r2SCAN+rVV10 run on 6-atom Bi nanocluster on the hydroxylated α-Al2O3(0001) surface carrying 15.3 bridging OH per nm², lowest form found, unreacted with the surface (remark: this method missed its lab check) finished: binding energy per atom relative to isolated adatoms (positive = bound) = 1.81 eV, dissociation energy for loss of one atom as an isolated adatom = 2.24 eV, cluster binding energy per atom with respect to atoms in vacuum (> 0 if bound) = 2.10 eV, fragmentation energy into adsorbed clusters of 4 and 2 atoms = 1.12 eV, fragmentation energy into adsorbed clusters of 3 and 3 atoms = 1.88 eV